Mn2GaC (P63/mmc) by r2SCAN => shear modulus 94 GPa, elastic modulus (E) 237 GPa
AsCs4F15Mn3 (P21/m) by r2SCAN+U => shear modulus 13 GPa, elastic modulus (E) 34 GPa
N2NbTa (P-6m2) by r2SCAN => shear modulus 244 GPa, elastic modulus (E) 593 GPa
AsCo2Ga (P21) by r2SCAN => shear modulus 79 GPa, elastic modulus (E) 196 GPa
Al3Li3MnO7 (Cm) by r2SCAN+U => shear modulus 102 GPa, elastic modulus (E) 251 GPa
F6GaMgNO (Ima2) by r2SCAN => shear modulus 34 GPa, elastic modulus (E) 82 GPa
B2BaO6Zr (P21/m) by r2SCAN => shear modulus 54 GPa, elastic modulus (E) 135 GPa
Co3PdCu4Be2 (P4/mmm) by r2SCAN => shear modulus 77 GPa, elastic modulus (E) 202 GPa
IrNiO6Sr2 (C2/m) by r2SCAN+U => shear modulus 41 GPa, elastic modulus (E) 114 GPa
MnW3Zr2 (P63/mmc) by r2SCAN => shear modulus 82 GPa, elastic modulus (E) 215 GPa
CTh (C2/m) by r2SCAN => shear modulus 64 GPa, elastic modulus (E) 158 GPa
Na2Mg3Pb2 (Ibam) by r2SCAN => shear modulus 21 GPa, elastic modulus (E) 52 GPa
AuCu4Ho (F-43m) by r2SCAN => shear modulus 47 GPa, elastic modulus (E) 126 GPa
Ba3OSi (Pnma) by r2SCAN => shear modulus 22 GPa, elastic modulus (E) 57 GPa
Al9Mn2 (P21/c) by r2SCAN => shear modulus 46 GPa, elastic modulus (E) 114 GPa
Cu3O2(O2) (P-1) by r2SCAN+U => shear modulus 43 GPa, elastic modulus (E) 115 GPa
Be3Co4Rh5 (P4/mmm) by PBEsol => shear modulus 106 GPa, elastic modulus (E) 276 GPa
BaAu2S2 (I41/amd) by r2SCAN => shear modulus 10.1 GPa, elastic modulus (E) 27.9 GPa
CuIr2O6 (C2/m) by r2SCAN+U+rVV10 => shear modulus 57 GPa, elastic modulus (E) 152 GPa
1T-Sc2CCl2 (P-3m1) by r2SCAN => shear modulus 22 GPa, elastic modulus (E) 54 GPa
Ba3Mo2O8 (C2) by r2SCAN+U => shear modulus 25 GPa, elastic modulus (E) 65 GPa
Mg3(PO4)2·8H2O (C2/m) by r2SCAN+rVV10 => shear modulus 33 GPa, elastic modulus (E) 82 GPa
IrO6Si2 (P-1) by r2SCAN+rVV10 => shear modulus 29 GPa, elastic modulus (E) 76 GPa
Cd6MgNa (P-6m2) by r2SCAN => shear modulus 17 GPa, elastic modulus (E) 44 GPa